DFT results

Formula; Symmetry; Method; Volume [Å³ per atom]
Zr₂NbAu; P4/mmm, no. 123; TM; 20